First-principles data

## Al₂O₃ on InGa₃Zn₂O₈ (both amorphous), O atom (bonded to 2 Ga at 1.85 to 1.89 Å and 1 Zn at 2.07 Å; 1.0 Å into the amorphous InGa3Zn2O8 from the interface) in a stack
HSE06 ΔSCF results
remark: atoms' shifts narrowly missed their lab check; one small model of the interface
core-level O 1s binding-energy shift (relative to the mean line inside the amorphous InGa3Zn2O8): -0.22 eV